compound  symmetry  case  theory  result
SnSiGe2  R3m  -3% biaxial strain in the (0001) plane  AM05  DOS within ~0.2 eV of EF 0.071 states/eV per atom; E(ε) − E(0) 20.95 meV per atom; average in-plane stress (tensile positive) -4.564 GPa
F3K2Li  C2/c  -  PET-MAD-S 1.6 (machine-learned potential)  formation enthalpy -2.92 eV/atom
LiO8  C2  -  r²SCAN  atomic volume 10.1 Å^3/atom
LaScZn4  P6/mmm  -  PBEsol  bulk elastic modulus 75 GPa